Simulation summary

Within MACE-MPA-0 (machine-learned potential), rhombohedral Cr<sub>2</sub>Hf<sub>3</sub>N<sub>5</sub> in R-3m (remark: without LO-TO splitting) is found to have a highest zone-center phonon of 477 cm⁻¹.
monoclinic RbCSeF<sub>3</sub> in P2<sub>1</sub>/c was studied in GGA-PBEsol (remark: without LO-TO splitting), where its highest zone-center phonon equals 1037 cm⁻¹.
Within GGA-PBEsol, orthorhombic TaLaBa<sub>2</sub>O<sub>6</sub> in Pmm2 (at 4 GPa) (remark: without LO-TO splitting) is found to have a highest zone-center phonon of 807 cm⁻¹.
Within GGA-PBE, tetragonal BiSn in I-4m2 (remark: without LO-TO splitting) is found to have a highest zone-center phonon of 82 cm⁻¹.